Simulation summary

According to r2SCAN+rVV10, the 193Ir Mössbauer spectrum of IrY₆Br₁₀ (space group P1̄, No. 2) has a quadrupolar splitting for Ir of 7.85 mm/s, a main component Vzz of the EFG tensor at Ir of 50.8 ×10²¹ V/m² and an asymmetry parameter η of the Ir EFG tensor of 0.08.
At the r2SCAN+rVV10 level, the 197Au Mössbauer spectrum of Au₂AgF₁₂ (space group P1̄, No. 2) shows a quadrupolar splitting for Au of -1.07 mm/s, a main component Vzz of the EFG tensor at Au of -9.75 ×10²¹ V/m² and an asymmetry parameter η of the Au EFG tensor of 0.48.
At the r2SCAN level, the 197Au Mössbauer spectrum of Zn₃Au₂Ca₃ (space group Cmcm, No. 63) shows a quadrupolar splitting for Au of 1.34 mm/s, a main component Vzz of the EFG tensor at Au of 11.7 ×10²¹ V/m² and an asymmetry parameter η of the Au EFG tensor of 0.72.
According to r2SCAN, the 197Au Mössbauer spectrum of AuScGe (space group P6̄2m, No. 189) has a quadrupolar splitting for Au of -1.07 mm/s, a main component Vzz of the EFG tensor at Au of -9.28 ×10²¹ V/m² and an asymmetry parameter η of the Au EFG tensor of 0.73.
At the r2SCAN level, the 193Ir Mössbauer spectrum of IrCoCa₂O₆ (space group P2₁/c, No. 14) shows a quadrupolar splitting for Ir of 0.63 mm/s, a main component Vzz of the EFG tensor at Ir of 3.96 ×10²¹ V/m² and an asymmetry parameter η of the Ir EFG tensor of 0.46.
According to r2SCAN, the 193Ir Mössbauer spectrum of Ir₄SrB₄ (space group P4₂/n, No. 86) has a quadrupolar splitting for Ir of -1.90 mm/s, a main component Vzz of the EFG tensor at Ir of -11.1 ×10²¹ V/m² and an asymmetry parameter η of the Ir EFG tensor of 0.84.
At the r2SCAN level, the 197Au Mössbauer spectrum of AuCuPtTi (space group I4̄m2, No. 119) shows a quadrupolar splitting for Au of -0.27 mm/s, a main component Vzz of the EFG tensor at Au of -2.58 ×10²¹ V/m² and an asymmetry parameter η of the Au EFG tensor of 0.00.
According to r2SCAN, the 197Au Mössbauer spectrum of CuAuSe3S (space group P21/m) has a quadrupolar splitting for Au of 2.40 mm/s, a main component Vzz of the EFG tensor at Au of 22.6 ×10²¹ V/m² and an asymmetry parameter η of the Au EFG tensor of 0.10.
According to r2SCAN, the 193Ir Mössbauer spectrum of Ga₄PdIrSr₂ (space group Amm2, No. 38) has a quadrupolar splitting for Ir of 3.13 mm/s, a main component Vzz of the EFG tensor at Ir of 20.1 ×10²¹ V/m² and an asymmetry parameter η of the Ir EFG tensor of 0.22.
According to r2SCAN, the 197Au Mössbauer spectrum of KCoAu₃C₆N₆ (space group P312, No. 149) has a quadrupolar splitting for Au of -9.09 mm/s, a main component Vzz of the EFG tensor at Au of -85.6 ×10²¹ V/m² and an asymmetry parameter η of the Au EFG tensor of 0.07.
At the r2SCAN level, the 193Ir Mössbauer spectrum of Zn₃IrNi₆ (space group P2₁/m, No. 11) shows a quadrupolar splitting for Ir of -0.62 mm/s, a main component Vzz of the EFG tensor at Ir of -3.86 ×10²¹ V/m² and an asymmetry parameter η of the Ir EFG tensor of 0.45.
According to r2SCAN, the 193Ir Mössbauer spectrum of Ir₂Co₃ (space group R3̄m, No. 166) has a quadrupolar splitting for Ir of 0.79 mm/s, a main component Vzz of the EFG tensor at Ir of 5.10 ×10²¹ V/m² and an asymmetry parameter η of the Ir EFG tensor of 0.00.